First-principles data

Cs2NaCuO2 (space group #12) | MACE-MPA-0 (machine-learned potential) | bulk modulus: 15 GPa
AlAs (space group Pa-3) | DFT (PBEsol) | bulk modulus: 72 GPa; vs expt.: AlAs (zincblende, F-43m): bulk modulus = 77 GPa
Sb (space group P63/mmc) | DFT-LDA | bulk modulus: 59 GPa; vs expt.: Sb (R-3m): bulk modulus = 40.43 GPa (298 K, isothermal)
YGa5N6 (space group #164) | PET-OMAD-S (machine-learned potential) | bulk modulus: 197 GPa
Sn2Si (space group #156) | PET-OMat-S (machine-learned potential) | bulk modulus: 44 GPa
CsMn2B2 (space group #139) | MACE-MPA-0 (machine-learned potential) | bulk modulus: 39 GPa
MgHgSeTe (space group #160) | DFT (PBEsol) | bulk modulus: 42 GPa
LaBiAl2O6 (space group #225) | SevenNet-l3i5 (machine-learned potential) | bulk modulus: 191 GPa
Na2CoFeF6 (space group C2/m) | CHGNet 0.3.0 (machine-learned potential) | bulk modulus: 41 GPa
Ga2AlSbAs2 (space group #44) | MACE-MPA-0+D3(BJ) (machine-learned potential) | bulk modulus: 66 GPa
CoRh (space group #63) | PET-OMat-S (machine-learned potential) (remark: not the ground state) | bulk modulus: 167 GPa
Pt6GeSi2 (space group #174) | PET-OMat-S (machine-learned potential) | bulk modulus: 193 GPa